First-principles data

Compound	Case	Functional	Remark	Result
amorphous Ga-Zn oxide (Ga:Zn = 5:1)	Ga atom (bonded to 4 O; 3.09 Å from the defect) at an O vacancy (charge +2; the missing O was bonded to 2 Ga and 1 Zn; nearest metals Ga at 2.0 Å, Zn at 2.4 Å, Ga at 2.9 Å, Ga at 3.0 Å and Ga at 3.1 Å)	r2SCAN	not checked against measurements; a learned potential made the glass; includes a lasting rearrangement of the glass; without the cell's charged background, about 0.2 eV higher per unit of positive charge; with the core hole its sign may differ	initial-state contribution to the Ga 1s binding energy shift from the average over Ga atoms in the defect-free film 0.71 eV; initial-state Ga 1s core-level binding energy shift relative to the same atom in the defect-free structure 0.51 eV
formation of [Ru(C6H5N3)(OH)(H2O)4]²⁺ from [Ru(H2O)6]³⁺ and C6H4N3⁻ in aqueous solution with release of H2O	ligand, in any protonation state: benzotriazole	r2SCAN-D4/SMD//B3LYP-D4 with no outer waters	the same calculation in ωB97M-V/SMD missed its lab check; the method's mean absolute error on like measurements is 8.8 log units	log10 K_assoc at T = 25 °C 29.5
gas-phase TaF5(AsH3) fragmenting into TaF4(AsH3) and atomic fluorine	-	B2GP-PLYP-D3(BJ)//ωB97X-D3(BJ)	not checked against measurements	BDE(0 K) 6.21 eV
glassy InGaZnO4	Zn atom (bonded to 4 O; 3.64 Å from the defect) at an O vacancy holding one H (charge -1; as H on metal; the missing O was bonded to 2 Ga and 1 Zn; nearest metals Zn at 1.6 Å, Ga at 1.8 Å, Ga at 1.9 Å, Zn at 3.2 Å and In at 3.3 Å)	HSE06 on r2SCAN geometries	such values missed their lab check; a learned potential made the glass; it may ionize in a larger cell; metals trap two of the electrons, and in HSE06 such forms are almost never as stable as charge +1; the sign means little, as η is near 1	⁶⁷Zn quadrupolar coupling constant C_Q 17.4 MHz